double perovskite strontium yttrium ruthenate, at 300 K by r²SCAN -> median free path (heat carriers) 24 nm, median speed (heat carriers) 3.0 km/s, median lifetime (heat carriers) 7.2 ps
orthorhombic PbNi(SeO₃)₂ (space group Cmc2₁), at 300 K by r2SCAN+U -> lattice thermal conductivity (a) 1.7 W/(m K), lattice thermal conductivity (b) 1.3 W/(m K), lattice thermal conductivity (c) 0.64 W/(m K)